Al3In2N2Sb3 (space group Cm)
functional: PET-OMat-S (machine-learned potential)
lowest optical phonon at the zone centre (negative if imaginary): 56.61 cm⁻¹